DFT results

Crystal & System & Functional & Remark & Gallium-71 quadrupolar coupling magnitude C_Q averaged across 5 sites where the atom is gallium [MHz] & Minimum absolute ⁷¹Ga quadrupolar coupling constant C_Q among 5 sites where that atom is Ga [MHz] & Greatest absolute value of e²qQ/h (C_Q) for ⁷¹Ga among 5 such sites occupied by gallium [MHz] & SD (1σ) of absolute ⁷¹Ga C_Q values (5 Ga sites) [MHz] \\
\hline
amorphous InGaZnO$_4$ quenched at 3 K/ps & nearest metal to an H on metal at an O vacancy holding two H (charge 0) & LAK on r2SCAN geometries & such values missed their lab check; a learned potential made the glass; some sites include a lasting rearrangement of the glass & 20.5 & 12.1 & 32.5 & 8.3 \\